Within ωB97X-D3(BJ), gaseous CClBr2I (name: dibromochloroiodomethane) is found to have a C-Cl distance of 1.753 Å, a C-Br distance (center to ligand) of 1.924 Å, a C-I distance of 2.125 Å, a Br-C-Br angle of 109 degrees, a Br-C-Cl angle of 109 degrees and a Br-C-I angle of 109 degrees.
gaseous CCl2 was studied in PBE0-D3(BJ), where its C-Cl distance (centre to ligand) equals 1.708 Å, its intrinsic atomic orbital charge on the central C equals -0.21 e and its Bader charge on the central C equals 0.30 e.